* polar orthorhombic (Pca21) ZrO2, (111) film at -1% biaxial strain: r2SCAN+rVV10 average dynamical charge of Zr, Born (transverse) 5.38 e, average dynamical charge of O, Born (transverse) -2.69 e
* m-phase ZrO$_2$ (P21/c), uncompensated V_O site fraction 3.12%, epitaxially constrained to the polar phase's +2% biaxially strained (001) plane, in its own most stable orientation, Zr$_{32}$O$_{62}$ cell: r2SCAN+rVV10 average dynamical charge of Zr, Born (transverse) 5.20 e, average dynamical charge of O, Born (transverse) -2.69 e
* O-deficient t-ZrO$_2$ (P42/nmc) with 1.56% of O sites vacant and uncompensated, epitaxially constrained to the polar phase's +2% biaxially strained (001) plane, in its own most stable orientation, Zr$_{32}$O$_{63}$ cell: r2SCAN+rVV10 (remark: the tetragonal cell is distorted, and is tetragonal only on average) average dynamical charge of Zr, Born (transverse) 5.16 e, average dynamical charge of O, Born (transverse) -2.62 e
* monoclinic ZrO$_2$, space group P21/c, anion-doped with nitrogen (3.12% of anion sites) and containing 1.56% compensating oxygen vacancies, epitaxially constrained to the polar phase's 0% biaxially strained (001) plane, in its own most stable orientation, Zr$_{32}$O$_{61}$N$_2$ cell: r2SCAN+rVV10 average dynamical charge of Zr, Born (transverse) 5.27 e, average dynamical charge of N, Born (transverse) -3.22 e, average dynamical charge of O, Born (transverse) -2.66 e